Computed values

crystal  case  functional  remark  thermodynamically stable charge state with E_F at the valence band maximum of amorphous InGaZnO₄ [e]  charge state of lowest formation energy at the conduction band minimum of amorphous InGaZnO₄ [e]
vacant O site near the boundary between non-crystalline SiO₂ and non-crystalline InGaZnO₄  d = 3.2 Å from interface 1 into a-SiO₂, local coordination 2 × Si  TASK  one site in one model; shallow levels aren't counted; includes a wider rearrangement of the stack  2  0.00
O vacancy with added Cl near the amorphous Al₂O₃/amorphous InGaZnO₄ interface  at a depth of 6.4 Å in amorphous InGaZnO₄ from interface 1  HISS  one site in one model; shallow levels aren't counted; includes a wider rearrangement of the stack  3  1